First-principles data

At the DD-PBE0 on HSE06 geometries level, Sc on Al's site next to a vacancy of N in wurtzite AlN in P63mc (charge +2, spin 1/2, about Cs symmetry, nucleus: N with 4 Al at 1.84 to 1.93 Å, 3.55 Å from the atom with the most spin, mean of 2 alike) shows an isotropic part of the nitrogen-14 hyperfine tensor of 5.39 MHz, an axial part b of the ¹⁴N hyperfine interaction (A∥ = a_iso + 2b) of 1.09 MHz, an e²Qq/h (¹⁴N) of 0.62 MHz and a ∫(ρ↑ − ρ↓) dV over the atom's Voronoi cell of 0.022 electrons.
According to HSE, the Ga–B complex (Ga_i–B_Ga) in wurtzite GaN (charge 0, spin 1/2, about Cs symmetry, nucleus: N with 4 Ga at 1.94 to 1.95 Å, 3.74 Å from the atom with the most spin, mean of 2 alike) has an isotropic part of the nitrogen-14 hyperfine tensor of 9.52 MHz, an axial part b of the ¹⁴N hyperfine interaction (A∥ = a_iso + 2b) of 1.35 MHz, an e²Qq/h (¹⁴N) of 0.47 MHz, a quadrupolar asymmetry parameter ηQ of 0.72, a ∫(ρ↑ − ρ↓) dV over the atom's Voronoi cell of 0.027 electrons and a PAW-sphere s spin population of the atom of 0.003 electrons.
According to PBEsol on HSE06 geometries, Si on B's site in h-BN in P63/mmc (at the measured lattice, charge 0, spin 1/2, about C3v symmetry, nucleus: N with 3 B at 1.45 Å, 3.8 Å from the atom with the most spin, mean of 6 alike) has an isotropic part of the nitrogen-14 hyperfine tensor of 0.91 MHz, an axial part b of the ¹⁴N hyperfine interaction (A∥ = a_iso + 2b) of 0.17 MHz, an e²Qq/h (¹⁴N) of -0.12 MHz and a ∫(ρ↑ − ρ↓) dV over the atom's Voronoi cell of 0.002 electrons.
At the DD-PBE0 on HSE06 geometries level, the Ti–Si complex (Ti_Si–Si_N) in beta-Si3N4 (charge +2, spin 3/2, on the N site with 3 Si at a mean 1.74 Å, about Cs symmetry, nucleus: N with 3 Si at 1.74 to 1.76 Å and 1 Ti at 2.75 Å, 2.75 Å from the atom with the most spin, mean of 2 alike) (remark: the ground state is unsure) shows an isotropic part of the nitrogen-14 hyperfine tensor of 5.11 MHz, an axial part b of the ¹⁴N hyperfine interaction (A∥ = a_iso + 2b) of 0.63 MHz, an e²Qq/h (¹⁴N) of -1.79 MHz and a ∫(ρ↑ − ρ↓) dV over the atom's Voronoi cell of 0.042 electrons.
At the DD-PBE0 on HSE06 geometries level, the O–N complex (O_N–N_O) in sinoite (Si2N2O) (charge -1, spin 1/2, about C1 symmetry, nucleus: N with 3 Si at 1.73 to 1.74 Å, 2.69 Å from the atom with the most spin) (remark: this charge is never the stable one) shows an isotropic part of the nitrogen-14 hyperfine tensor of 8.76 MHz, an axial part b of the ¹⁴N hyperfine interaction (A∥ = a_iso + 2b) of 2.52 MHz, an e²Qq/h (¹⁴N) of -2.05 MHz and a ∫(ρ↑ − ρ↓) dV over the atom's Voronoi cell of 0.057 electrons.
At the PBEsol on HSE06 geometries level, the S–N complex (S_O–N_O) in α-quartz SiO2 in P3_221 (charge 0, spin 1/2, about C1 symmetry, nucleus: N with 2 Si at 1.68 to 1.69 Å, part of the defect and with the most spin) shows an isotropic part of the nitrogen-14 hyperfine tensor of 14.8 MHz, an axial part b of the ¹⁴N hyperfine interaction (A∥ = a_iso + 2b) of 29.9 MHz, an e²Qq/h (¹⁴N) of 3.98 MHz and a ∫(ρ↑ − ρ↓) dV over the atom's Voronoi cell of 0.635 electrons.
According to DD-PBE0 on HSE06 geometries, the Zn–N complex (Zn_In–N_O) in c-In2O3 (charge +3, spin 1/2, on the In site with 6 O at a mean 2.19 Å, about C1 symmetry, nucleus: N with 2 O at 1.33 Å and 1 Zn at 1.93 Å, part of the defect and with the most spin) has an isotropic part of the nitrogen-14 hyperfine tensor of 41.3 MHz, an axial part b of the ¹⁴N hyperfine interaction (A∥ = a_iso + 2b) of 36.4 MHz, an e²Qq/h (¹⁴N) of 4.76 MHz and a ∫(ρ↑ − ρ↓) dV over the atom's Voronoi cell of 0.587 electrons.